Relaxed structures from a DFT study of these cases:
- a Ge dangling bond (backed by two Ge and one Si) with added SH near the interface of SiO2 on relaxed Si0.25Ge0.75(001)
- a Ge dangling bond (backed by two Ge and one Si) near the interface of SiO2 on relaxed Si0.25Ge0.75(001)

They can include metastable forms and reference structures, such as a clean host or a free molecule. Learned potentials proposed many of the starting structures, and made any amorphous part.

A periodic cell (Ge70H4O72SSi66, charge +1, net moment 1 μB), relaxed in r2SCAN:
213
Lattice="11.2212 0 0 0 11.2212 0 0.0683 0.5976 30.4881" pbc="T T T"
O 10.508 5.551 0.126
O 11.209 0.312 0.327
O 3.399 10.941 0.428
Ge 1.555 7.23 0.643
O 5.535 9.459 0.561
Ge 6.828 1.314 0.691
Si 4.821 4.841 0.717
Si 6.698 6.398 0.731
Si 1.009 1.506 0.802
Si 10.138 10.397 0.819
Si 9.599 4.46 0.932
Si 5.983 8.4 1.772
Si 2.753 0.359 1.852
Ge 5.716 3.019 1.997
Ge 2.964 5.748 1.981
Ge 0.116 8.702 2.025
Ge 8.453 0.208 2.094
Ge 11.078 3.035 2.115
Ge 8.311 5.761 2.353
Ge 4.231 1.585 3.314
Ge 4.352 7.292 3.314
Ge 1.472 4.364 3.399
Ge 7.13 9.84 3.368
Ge 1.613 10.05 3.385
Ge 9.893 7.253 3.454
Ge 9.792 1.606 3.585
Ge 7.035 4.243 3.675
Ge 5.637 11.311 4.708
Ge 0.082 0.145 4.827
Si 2.874 2.965 4.781
Ge 0.066 5.78 4.818
Si 2.957 8.632 4.781
Ge 5.594 5.78 4.862
Si 8.53 8.611 4.868
Si 8.474 2.948 5.021
Ge 7.032 1.491 6.217
Ge 1.491 1.593 6.194
Si 4.197 4.357 6.199
Si 9.891 4.383 6.242
Ge 1.51 7.226 6.153
Ge 7.102 7.188 6.195
Si 4.276 9.984 6.184
Si 9.894 9.977 6.22
Ge 2.892 0.151 7.589
Ge 0.063 2.985 7.604
Ge 5.62 2.962 7.576
Ge 2.844 5.765 7.591
Ge 8.489 5.766 7.615
Ge 0.066 8.592 7.596
Ge 5.667 8.607 7.579
Ge 8.49 11.345 7.613
Ge 4.24 1.583 9.042
Ge 9.87 1.574 9.018
Ge 7.076 4.333 9.009
Ge 1.462 4.364 9.038
Ge 4.252 7.193 8.994
Ge 9.861 7.198 9.035
Ge 1.487 9.971 9.03
Ge 7.079 9.961 9.036
Si 2.868 2.994 10.421
Si 8.492 2.966 10.401
Ge 11.235 5.738 10.431
Ge 5.633 5.75 10.396
Si 2.884 8.577 10.411
Si 8.459 8.588 10.416
Ge 0.051 11.372 10.436
Ge 5.664 11.381 10.435
Ge 1.484 1.61 11.816
Ge 7.108 1.601 11.812
Si 9.836 4.325 11.797
Si 4.233 4.366 11.785
Ge 1.472 7.154 11.775
Ge 7.051 7.178 11.784
Si 4.258 9.959 11.773
Si 9.83 9.96 11.759
Ge 11.199 8.538 13.101
Ge 0.034 3.003 13.23
Ge 5.673 3.051 13.173
Ge 2.839 5.709 13.216
Ge 8.437 5.719 13.159
Ge 5.605 8.567 13.197
Ge 2.922 11.38 13.164
Ge 8.505 11.364 13.199
Ge 1.403 9.955 14.428
Ge 4.354 1.601 14.583
Ge 9.856 1.599 14.649
Ge 9.852 7.082 14.562
Ge 4.148 7.185 14.636
Ge 7.102 9.914 14.581
Ge 1.457 4.338 14.738
Ge 7.008 4.458 14.693
Si 8.521 8.52 15.93
Si 2.675 8.59 15.922
Si 2.889 2.86 16.044
Si 8.437 3.018 15.993
Ge 0.09 11.339 15.961
Ge 5.767 11.355 15.994
Ge 11.252 5.811 16.147
Ge 5.562 5.913 16.138
Ge 3.783 10.364 17.03
Si 2.05 0.847 17.125
Si 10.317 9.504 17.116
Si 7.214 1.543 17.329
Si 0.849 7.833 17.262
Si 4.256 4.295 17.377
Si 7.053 7.385 17.407
Ge 9.904 4.206 17.498
H 10.918 3.161 17.987
O 8.414 0.893 18.279
O 7.724 6.273 18.377
O 6.472 8.556 18.42
Si 5.55 2.67 18.523
O 3.271 5.071 18.487
H 3.983 10.015 18.5
O 9.893 9.933 18.653
O 1.873 0.779 18.785
O 1.046 7.712 18.912
O 4.368 1.625 18.994
Si 8.879 5.524 19.219
Si 8.997 11.072 19.373
O 0.864 5.225 19.647
Si 2.923 1.587 19.719
Si 2.349 4.614 19.742
O 9.937 6.649 19.739
O 2.239 3.031 19.829
O 6.279 3.189 19.872
Si 6.636 9.15 19.921
Si 0.316 6.718 19.962
O 7.695 10.361 20.032
O 9.946 0.607 20.47
O 8.159 4.874 20.529
O 5.197 9.681 20.477
Si 6.704 4.297 20.947
O 7.121 7.97 20.942
O 5.551 5.434 20.961
O 2.955 5.101 21.149
O 3.18 1.003 21.189
O 3.921 7.501 21.228
O 0.633 7.161 21.48
Si 4.199 5.967 21.653
Si 4.401 8.969 21.705
Si 10.544 11.449 21.936
O 3.123 9.818 22.189
O 10.041 9.935 22.168
O 0.934 11.434 22.163
O 6.799 3.534 22.353
Si 2.54 11.327 22.356
Si 6.919 7.93 22.549
O 5.522 8.717 22.883
O 9.905 1.215 23.041
O 6.893 6.408 23.09
Si 0.478 6.891 23.059
O 4.228 5.811 23.266
O 8.141 8.592 23.317
O 10.986 5.474 23.369
Si 9.635 9.112 23.481
O 10.758 8.002 23.746
O 3.059 0.622 23.807
O 1.913 6.941 23.782
Si 6.519 3.059 23.857
O 5.122 2.269 24.003
Si 9.258 1.943 24.323
O 7.65 1.985 24.26
O 9.8 3.441 24.36
Si 3.196 6.236 24.437
Si 10.11 4.978 24.631
Si 7.164 5.896 24.605
Si 4.065 1.375 24.824
O 6.55 4.402 24.785
O 8.758 5.837 24.83
O 9.535 10.039 24.771
O 2.808 4.92 25.277
O 3.889 7.305 25.426
O 6.513 6.982 25.628
O 9.648 1.209 25.717
O 3.185 2.366 25.739
O 4.816 11.572 25.866
O 10.955 5.119 26.001
O 0.5 10.845 26
Si 10.098 10.906 25.964
Si 3.213 3.835 26.389
Si 5.176 7.534 26.368
O 5.17 9.112 26.763
Si 4.449 10.532 27.047
O 4.638 4.159 27.078
O 2.825 10.435 27.099
Si 1.361 11.06 27.343
O 9.545 10.273 27.351
O 2.156 3.853 27.589
Si 10.713 5.047 27.584
O 5.046 6.682 27.74
O 1.311 1.377 27.781
O 9.22 5.563 27.961
O 10.927 3.536 28.169
Si 5.237 5.139 28.206
O 0.562 6.065 28.284
Si 1.175 2.864 28.377
O 6.793 4.72 28.354
O 0.668 10.187 28.538
O 4.834 10.989 28.598
Si 10.314 9.745 28.666
H 2.556 9.083 28.758
O 10.348 8.15 28.877
Si 8.061 5.401 29.074
Si 0.121 7.027 29.505
H 7.349 2.204 29.744
O 4.516 4.998 29.654
O 7.543 6.813 29.738
S 3.365 8.625 29.732
O 1.604 2.835 29.929
O 9.566 10.4 29.93
Si 4.414 10.542 30.101
O 8.65 4.446 30.268

A periodic cell (Ge70H4O72SSi66, charge +2), relaxed in HSE06:
213
Lattice="11.2212 0 0 0 11.2212 0 0.0683 0.5976 30.4881" pbc="T T T"
O 10.304 5.44 0.038
O 0.025 0.33 0.283
O 3.404 10.908 0.432
O 5.535 9.471 0.505
Ge 1.463 7.213 0.623
Ge 7.281 1.94 0.673
Si 4.748 4.904 0.732
Si 1.049 1.507 0.789
Si 6.676 6.381 0.759
Si 10.168 10.43 0.777
Si 9.559 4.402 1.035
Si 5.994 8.436 1.727
Si 2.758 0.337 1.846
Ge 2.921 5.813 1.998
Ge 0.102 8.73 2.017
Ge 8.54 0.329 2.063
Ge 11.137 3.032 2.141
Ge 5.67 3.127 2.053
Ge 8.283 5.778 2.399
Ge 4.241 1.563 3.301
Ge 4.365 7.336 3.3
Ge 7.125 9.927 3.295
Ge 1.491 4.401 3.423
Ge 1.616 10.052 3.39
Ge 9.897 7.28 3.452
Ge 9.847 1.639 3.634
Ge 7.018 4.276 3.744
Ge 5.655 0.116 4.715
Si 2.902 2.988 4.769
Ge 0.066 5.808 4.83
Si 2.97 8.652 4.785
Si 8.535 8.681 4.821
Ge 0.114 0.152 4.852
Ge 5.58 5.835 4.886
Si 8.485 2.967 5.044
Ge 7.044 1.51 6.234
Ge 1.519 1.62 6.196
Si 4.201 4.381 6.204
Ge 1.522 7.249 6.158
Ge 7.108 7.255 6.177
Si 4.282 10.008 6.184
Si 9.899 9.998 6.219
Si 9.894 4.415 6.251
Ge 2.908 0.178 7.594
Ge 0.074 3.01 7.6
Ge 5.626 2.989 7.579
Ge 2.843 5.779 7.598
Ge 8.491 5.813 7.603
Ge 0.069 8.611 7.596
Ge 5.671 8.64 7.584
Ge 8.5 11.357 7.621
Ge 9.882 1.594 9.015
Ge 1.465 4.381 9.047
Ge 7.083 4.367 9.001
Ge 4.258 7.212 8.991
Ge 9.867 7.221 9.04
Ge 1.494 9.993 9.027
Ge 7.084 9.982 9.047
Ge 4.251 1.606 9.05
Si 2.872 3.011 10.426
Si 8.5 2.991 10.388
Ge 5.637 5.771 10.395
Ge 11.236 5.755 10.435
Si 2.887 8.595 10.405
Si 8.463 8.604 10.422
Ge 0.059 11.392 10.436
Ge 5.67 11.402 10.443
Ge 1.489 1.624 11.822
Ge 7.117 1.625 11.806
Si 9.838 4.339 11.794
Si 4.237 4.385 11.782
Ge 1.479 7.172 11.772
Ge 7.054 7.194 11.789
Si 4.26 9.972 11.769
Si 9.836 9.977 11.755
Ge 11.201 8.55 13.096
Ge 0.034 3.019 13.228
Ge 5.678 3.068 13.167
Ge 2.843 5.724 13.213
Ge 8.438 5.727 13.157
Ge 5.601 8.579 13.198
Ge 2.925 11.387 13.165
Ge 8.511 11.38 13.189
Ge 1.406 9.959 14.428
Ge 4.358 1.613 14.574
Ge 9.856 1.61 14.644
Ge 9.855 7.092 14.556
Ge 4.147 7.197 14.643
Ge 7.107 9.928 14.57
Ge 1.458 4.354 14.732
Ge 7.011 4.465 14.692
Si 8.519 8.528 15.919
Si 2.667 8.596 15.93
Ge 0.089 11.345 15.946
Si 2.888 2.869 16.025
Si 8.438 3.023 15.99
Ge 5.77 11.367 15.979
Ge 11.249 5.82 16.143
Ge 5.566 5.914 16.135
Ge 3.786 10.378 17.015
Si 2.051 0.857 17.099
Si 10.315 9.511 17.101
Si 7.21 1.551 17.324
Si 0.837 7.838 17.273
Si 4.254 4.291 17.363
Si 7.061 7.381 17.401
Ge 9.917 4.201 17.49
H 10.933 3.151 17.964
O 8.396 0.898 18.281
O 7.757 6.272 18.35
O 6.473 8.537 18.419
Si 5.532 2.662 18.507
O 3.277 5.057 18.478
H 3.993 10.035 18.486
O 9.876 9.942 18.628
O 1.859 0.792 18.752
O 1.015 7.705 18.921
O 4.35 1.613 18.954
Si 8.88 5.505 19.213
Si 8.98 11.068 19.361
O 0.874 5.213 19.628
Si 2.914 1.579 19.693
Si 2.357 4.604 19.732
O 2.245 3.025 19.824
O 9.935 6.61 19.769
O 6.224 3.182 19.871
Si 6.631 9.137 19.916
Si 0.312 6.692 19.972
O 7.684 10.351 20.015
O 9.93 0.585 20.465
O 8.137 4.837 20.495
O 5.19 9.664 20.463
Si 6.685 4.277 20.936
O 7.118 7.971 20.947
O 5.553 5.43 20.983
O 2.961 5.09 21.137
O 3.17 0.981 21.156
O 3.917 7.492 21.223
O 0.635 7.099 21.498
Si 4.193 5.962 21.651
Si 4.395 8.96 21.692
Si 10.539 11.419 21.92
O 0.927 11.424 22.139
O 3.118 9.809 22.174
O 10.058 9.902 22.161
O 6.792 3.507 22.337
Si 2.529 11.315 22.326
Si 6.91 7.936 22.549
O 5.508 8.713 22.875
O 9.889 1.164 23.035
O 6.898 6.417 23.096
Si 0.475 6.859 23.078
O 4.205 5.816 23.265
O 8.118 8.618 23.319
O 11.023 5.434 23.434
Si 9.628 9.09 23.47
O 10.718 7.951 23.733
O 3.039 0.617 23.777
Si 6.508 3.031 23.835
O 1.901 6.954 23.819
O 5.119 2.233 23.996
O 7.632 1.955 24.243
Si 9.236 1.903 24.299
O 9.784 3.396 24.315
Si 3.182 6.221 24.442
Si 10.095 4.918 24.642
Si 7.162 5.866 24.591
Si 4.049 1.345 24.798
O 6.536 4.376 24.761
O 8.751 5.787 24.831
O 9.564 10.004 24.77
O 2.787 4.891 25.258
O 3.891 7.241 25.473
O 6.521 6.937 25.636
O 9.612 1.184 25.707
O 3.192 2.342 25.728
O 4.763 11.516 25.846
O 0.483 10.865 26.02
Si 10.082 10.892 25.959
O 10.874 4.989 26.057
Si 3.185 3.809 26.366
Si 5.195 7.486 26.379
O 5.177 9.066 26.767
Si 4.419 10.469 27.017
O 4.581 4.153 27.108
O 2.799 10.312 27.087
O 9.522 10.25 27.343
Si 1.362 10.992 27.353
O 2.105 3.81 27.547
Si 10.669 4.891 27.632
O 5.108 6.649 27.77
O 1.413 1.288 27.856
O 9.155 5.301 28.074
O 10.935 3.396 28.225
Si 5.179 5.106 28.247
O 0.463 5.982 28.305
Si 1.216 2.789 28.389
O 6.696 4.569 28.49
O 0.644 10.109 28.523
Si 10.285 9.707 28.648
O 4.777 10.944 28.574
H 2.605 8.985 28.675
O 10.269 8.111 28.877
Si 7.988 5.231 29.16
Si 11.218 6.954 29.501
H 6.999 2.097 29.735
O 4.432 5.027 29.687
S 3.314 8.575 29.745
O 7.554 6.659 29.807
O 1.675 2.838 29.935
O 9.576 10.4 29.919
Si 4.372 10.497 30.072
O 8.5 4.214 30.447

A periodic cell (Ge70H4O72SSi66, charge +1, net moment 1 μB), relaxed in HSE06:
213
Lattice="11.2212 0 0 0 11.2212 0 0.0683 0.5976 30.4881" pbc="T T T"
O 10.5 5.559 0.142
O 11.209 0.303 0.342
O 3.416 10.933 0.445
O 5.532 9.432 0.555
Ge 6.83 1.315 0.696
Si 4.825 4.848 0.733
Ge 1.552 7.228 0.655
Si 1.009 1.498 0.797
Si 6.703 6.392 0.754
Si 10.139 10.39 0.826
Si 9.598 4.461 0.942
Si 5.983 8.394 1.78
Si 2.754 0.361 1.853
Ge 5.718 3.022 2.005
Ge 2.966 5.752 1.992
Ge 0.118 8.701 2.038
Ge 8.455 0.206 2.1
Ge 11.085 3.034 2.116
Ge 8.316 5.759 2.372
Ge 4.229 1.59 3.318
Ge 4.353 7.296 3.322
Ge 1.475 4.362 3.404
Ge 7.131 9.839 3.372
Ge 1.616 10.055 3.391
Ge 9.896 7.257 3.465
Ge 9.795 1.608 3.587
Ge 7.034 4.239 3.685
Ge 5.636 11.311 4.706
Ge 0.083 0.147 4.83
Si 2.876 2.967 4.786
Ge 0.068 5.779 4.822
Si 2.959 8.635 4.787
Ge 5.594 5.782 4.865
Si 8.53 8.613 4.874
Si 8.478 2.947 5.027
Ge 7.032 1.49 6.218
Ge 1.492 1.595 6.197
Si 4.197 4.359 6.2
Si 9.892 4.384 6.244
Ge 1.512 7.228 6.155
Ge 7.102 7.189 6.199
Si 4.278 9.987 6.186
Si 9.894 9.98 6.22
Ge 2.894 0.153 7.59
Ge 0.064 2.987 7.605
Ge 5.621 2.965 7.575
Ge 2.846 5.766 7.592
Ge 8.491 5.767 7.616
Ge 0.066 8.594 7.596
Ge 5.667 8.61 7.58
Ge 8.491 11.345 7.613
Ge 4.241 1.586 9.043
Ge 9.871 1.576 9.018
Ge 7.077 4.333 9.009
Ge 1.463 4.366 9.039
Ge 4.252 7.196 8.995
Ge 9.862 7.2 9.036
Ge 1.489 9.972 9.031
Ge 7.081 9.962 9.037
Si 2.869 2.997 10.422
Si 8.494 2.969 10.4
Ge 11.236 5.741 10.431
Ge 5.635 5.753 10.394
Si 2.885 8.579 10.411
Si 8.46 8.589 10.418
Ge 0.052 11.375 10.435
Ge 5.665 11.383 10.434
Ge 1.485 1.611 11.817
Ge 7.109 1.603 11.809
Si 9.836 4.327 11.793
Si 4.234 4.369 11.782
Ge 1.475 7.156 11.774
Ge 7.051 7.18 11.785
Si 4.259 9.96 11.77
Si 9.831 9.962 11.755
Ge 11.199 8.541 13.097
Ge 0.034 3.008 13.227
Ge 5.675 3.054 13.168
Ge 2.842 5.712 13.213
Ge 8.438 5.719 13.156
Ge 5.603 8.57 13.197
Ge 2.925 11.38 13.162
Ge 8.507 11.365 13.192
Ge 1.405 9.955 14.426
Ge 4.356 1.603 14.578
Ge 9.854 1.602 14.643
Ge 9.852 7.087 14.557
Ge 4.146 7.19 14.639
Ge 7.104 9.918 14.576
Ge 1.457 4.344 14.732
Ge 7.01 4.457 14.689
Si 8.521 8.525 15.925
Si 2.669 8.593 15.924
Ge 0.094 11.344 15.948
Si 2.89 2.863 16.03
Si 8.438 3.016 15.99
Ge 5.77 11.361 15.987
Ge 11.25 5.816 16.14
Ge 5.568 5.913 16.131
Ge 3.783 10.371 17.021
Si 2.054 0.855 17.109
Si 10.318 9.513 17.105
Si 7.213 1.549 17.331
Si 0.838 7.837 17.261
Si 4.257 4.292 17.361
Si 7.06 7.383 17.401
Ge 9.914 4.201 17.488
H 10.928 3.154 17.975
O 8.399 0.905 18.295
O 7.749 6.273 18.355
O 6.476 8.544 18.418
Si 5.538 2.669 18.512
O 3.276 5.065 18.469
H 3.984 10.025 18.492
O 9.891 9.954 18.635
O 1.866 0.797 18.766
O 1.023 7.709 18.91
O 4.358 1.619 18.962
Si 8.881 5.509 19.209
Si 8.993 11.077 19.372
O 0.874 5.22 19.628
Si 2.921 1.59 19.701
Si 2.359 4.617 19.727
O 2.252 3.037 19.825
O 9.937 6.62 19.756
O 6.231 3.19 19.875
Si 6.636 9.144 19.914
Si 0.314 6.703 19.961
O 7.698 10.35 20.021
O 9.939 0.601 20.477
O 8.143 4.847 20.498
O 5.197 9.68 20.459
Si 6.691 4.288 20.939
O 7.112 7.974 20.943
O 5.556 5.438 20.981
O 2.964 5.115 21.125
O 3.182 1.007 21.169
O 3.931 7.51 21.234
O 0.636 7.13 21.481
Si 4.198 5.976 21.653
Si 4.405 8.982 21.695
Si 10.553 11.456 21.938
O 3.127 9.833 22.175
O 10.071 9.942 22.185
O 0.942 11.456 22.153
O 6.805 3.526 22.343
Si 2.546 11.341 22.343
Si 6.913 7.952 22.548
O 5.523 8.748 22.874
O 9.913 1.218 23.044
O 6.884 6.438 23.102
Si 0.472 6.874 23.059
O 4.202 5.814 23.262
O 8.135 8.626 23.298
O 10.989 5.455 23.379
Si 9.637 9.109 23.479
O 10.733 7.974 23.728
O 3.067 0.635 23.792
Si 6.526 3.058 23.846
O 1.896 6.942 23.799
O 5.146 2.243 23.995
Si 9.272 1.938 24.331
O 7.669 2.006 24.259
O 9.843 3.422 24.397
Si 3.187 6.244 24.442
Si 10.113 4.969 24.641
Si 7.155 5.896 24.603
Si 4.073 1.374 24.816
O 6.531 4.405 24.763
O 8.746 5.807 24.817
O 9.543 10.005 24.788
O 2.816 4.934 25.295
O 3.896 7.312 25.418
O 6.514 6.973 25.639
O 9.636 1.182 25.717
O 3.208 2.384 25.72
O 4.798 11.565 25.87
O 10.941 5.146 26.015
O 0.494 10.831 26.006
Si 10.093 10.886 25.972
Si 3.221 3.839 26.393
Si 5.176 7.534 26.367
O 5.168 9.111 26.761
Si 4.441 10.524 27.05
O 4.635 4.162 27.101
O 2.818 10.423 27.108
Si 1.357 11.052 27.343
O 9.541 10.263 27.362
O 2.155 3.839 27.582
Si 10.707 5.045 27.594
O 5.039 6.684 27.738
O 1.312 1.37 27.766
O 9.218 5.557 27.984
O 10.926 3.527 28.152
Si 5.235 5.149 28.22
O 0.557 6.05 28.305
Si 1.171 2.854 28.364
O 6.789 4.729 28.371
O 0.664 10.19 28.541
O 4.825 10.974 28.602
Si 10.316 9.739 28.671
H 2.531 9.101 28.776
O 10.361 8.147 28.879
Si 8.058 5.402 29.093
Si 0.117 7.02 29.516
H 7.339 2.2 29.743
O 4.52 5.019 29.669
S 3.341 8.634 29.74
O 7.542 6.811 29.76
O 1.59 2.819 29.917
O 9.572 10.388 29.939
Si 4.414 10.532 30.107
O 8.646 4.447 30.285

A periodic cell (Ge70H4O72SSi66), relaxed in HSE06:
213
Lattice="11.2212 0 0 0 11.2212 0 0.0683 0.5976 30.4881" pbc="T T T"
O 10.42 5.563 0.098
O 11.16 0.319 0.36
Ge 6.694 1.218 0.488
Ge 1.589 7.25 0.535
O 5.579 9.421 0.507
O 3.626 11.1 0.476
Si 4.768 4.845 0.731
Si 0.994 1.488 0.804
Si 6.659 6.379 0.752
Si 10.098 10.383 0.817
Si 9.571 4.461 0.93
Si 5.92 8.39 1.728
Si 2.791 0.383 1.821
Ge 5.674 2.956 1.925
Ge 8.34 0.184 2.023
Ge 2.869 5.738 1.952
Ge 0.129 8.673 1.963
Ge 11.057 3.027 2.113
Ge 8.289 5.754 2.36
Ge 4.196 1.607 3.336
Ge 4.285 7.274 3.267
Ge 7.077 9.81 3.349
Ge 1.605 10.044 3.326
Ge 1.446 4.351 3.405
Ge 9.886 7.266 3.42
Ge 9.707 1.584 3.516
Ge 6.995 4.19 3.613
Ge 5.603 11.298 4.694
Ge 0.039 0.134 4.751
Si 2.842 2.97 4.795
Ge 0.03 5.776 4.799
Ge 5.553 5.755 4.792
Si 2.923 8.624 4.752
Si 8.507 8.603 4.84
Si 8.438 2.934 4.992
Ge 1.48 7.222 6.131
Ge 7.068 7.162 6.142
Ge 7.003 1.481 6.198
Ge 1.442 1.571 6.158
Si 4.176 4.362 6.185
Si 9.856 4.373 6.213
Si 4.24 9.969 6.163
Si 9.872 9.975 6.183
Ge 5.644 8.589 7.542
Ge 0.034 2.978 7.575
Ge 5.596 2.959 7.557
Ge 2.823 5.769 7.573
Ge 8.457 5.757 7.585
Ge 0.039 8.591 7.571
Ge 8.472 11.339 7.587
Ge 2.854 11.361 7.562
Ge 4.209 1.577 9.016
Ge 9.847 1.571 8.999
Ge 7.054 4.327 8.994
Ge 1.44 4.357 9.012
Ge 4.231 7.193 8.979
Ge 9.833 7.192 9.008
Ge 7.059 9.948 9.004
Ge 1.462 9.962 9.016
Si 2.848 2.993 10.404
Si 8.475 2.965 10.387
Ge 5.614 5.749 10.381
Ge 11.216 5.737 10.407
Si 2.866 8.577 10.4
Si 8.439 8.584 10.398
Ge 0.031 11.371 10.42
Ge 5.643 11.374 10.406
Si 9.811 9.957 11.741
Ge 1.468 1.608 11.803
Ge 7.088 1.596 11.79
Si 9.822 4.325 11.78
Si 4.216 4.365 11.769
Ge 1.456 7.151 11.76
Ge 7.033 7.178 11.773
Si 4.244 9.959 11.758
Ge 8.427 5.72 13.144
Ge 11.186 8.541 13.087
Ge 11.245 3.008 13.218
Ge 5.661 3.052 13.158
Ge 2.83 5.712 13.205
Ge 5.59 8.571 13.191
Ge 2.914 11.382 13.153
Ge 8.49 11.363 13.182
Ge 1.396 9.955 14.418
Ge 9.839 7.088 14.55
Ge 4.345 1.605 14.577
Ge 9.844 1.599 14.633
Ge 4.139 7.187 14.637
Ge 7.091 9.92 14.577
Ge 1.451 4.343 14.728
Ge 7.001 4.457 14.68
Si 8.515 8.528 15.925
Si 2.662 8.595 15.92
Ge 0.091 11.349 15.944
Si 2.889 2.871 16.037
Si 8.432 3.019 15.984
Ge 5.763 11.368 15.994
Ge 11.242 5.819 16.131
Ge 5.571 5.918 16.137
Ge 3.773 10.374 17.024
Si 2.049 0.865 17.116
Si 10.316 9.516 17.099
Si 7.218 1.556 17.338
Si 0.832 7.837 17.258
Si 4.27 4.295 17.373
Si 7.069 7.388 17.419
Ge 9.913 4.204 17.481
H 10.931 3.158 17.963
O 8.418 0.914 18.289
O 7.762 6.278 18.372
O 6.497 8.546 18.447
Si 5.548 2.67 18.534
O 3.304 5.077 18.488
H 3.973 10.018 18.494
O 9.892 9.953 18.632
O 1.864 0.82 18.774
O 1.017 7.707 18.906
O 4.365 1.61 18.958
Si 8.891 5.499 19.219
Si 9.013 11.089 19.37
O 0.904 5.224 19.646
Si 2.934 1.595 19.71
O 2.291 3.052 19.85
Si 2.393 4.632 19.752
O 9.951 6.599 19.78
O 6.211 3.18 19.919
Si 6.658 9.163 19.937
Si 0.329 6.703 19.973
O 7.713 10.377 20.027
O 9.976 0.614 20.459
O 8.152 4.822 20.499
O 5.215 9.696 20.473
Si 6.708 4.271 20.978
O 5.588 5.434 21.036
O 7.147 8.013 20.984
O 2.996 5.138 21.148
O 3.197 1.007 21.174
O 3.981 7.523 21.268
O 0.668 7.145 21.483
Si 4.231 5.988 21.698
Si 4.43 9.006 21.72
Si 10.574 11.476 21.932
O 3.139 9.844 22.184
O 10.087 9.959 22.163
O 0.962 11.478 22.178
O 6.851 3.514 22.382
Si 2.57 11.357 22.367
Si 6.942 8.006 22.591
O 5.55 8.806 22.9
O 9.908 1.245 23.013
O 6.9 6.494 23.143
Si 0.511 6.907 23.069
O 4.221 5.835 23.305
O 8.159 8.691 23.346
O 11.038 5.489 23.4
Si 9.677 9.152 23.484
O 10.757 8.001 23.716
O 3.117 0.65 23.8
O 1.936 7.003 23.806
Si 6.57 3.071 23.9
O 5.191 2.257 24.046
O 7.717 2.025 24.333
Si 9.325 1.962 24.334
O 9.858 3.461 24.338
Si 3.216 6.307 24.483
Si 10.135 4.995 24.643
Si 7.179 5.941 24.642
O 6.569 4.441 24.786
O 8.777 5.848 24.818
O 9.663 10.076 24.77
Si 4.1 1.39 24.859
O 2.812 5.014 25.344
O 3.942 7.394 25.427
O 9.793 1.226 25.697
O 3.194 2.432 25.687
O 6.542 7.021 25.679
O 4.81 11.601 25.925
O 10.941 5.13 26.028
Si 10.217 10.919 25.986
O 0.608 10.799 26.085
Si 3.205 3.868 26.401
Si 5.206 7.606 26.415
O 5.218 9.168 26.86
O 4.625 4.171 27.099
Si 4.531 10.613 27.197
O 9.582 10.306 27.342
O 2.919 10.501 27.287
Si 1.426 11.036 27.466
O 2.141 3.844 27.59
Si 10.689 5.047 27.61
O 5.027 6.696 27.739
O 1.302 1.376 27.813
O 9.19 5.544 27.976
O 10.913 3.532 28.169
Si 5.22 5.16 28.221
O 0.529 6.066 28.302
Si 1.159 2.862 28.386
O 6.77 4.729 28.359
O 0.654 10.203 28.622
O 5.06 11.194 28.637
Si 10.311 9.756 28.674
H 2.994 7.875 28.775
O 10.32 8.159 28.85
Si 8.035 5.4 29.096
Si 0.079 7.041 29.515
H 7.486 2.351 29.748
O 4.494 5.014 29.657
O 7.499 6.801 29.757
S 3.392 8.594 29.832
O 1.571 2.844 29.94
O 9.527 10.4 29.922
O 8.607 4.438 30.288
Si 5.145 11.38 30.276
